First-principles data

At the r²SCAN level, Ba₂Pd₄GaAs₃ (P-4m2) shows an absorption cross section per unit volume of a small sphere in water from 400 to 700 nm of 29 μm²/μm³ and an absorption cross section per unit volume of a small sphere in water from 700 to 1350 nm of 7.5 μm²/μm³.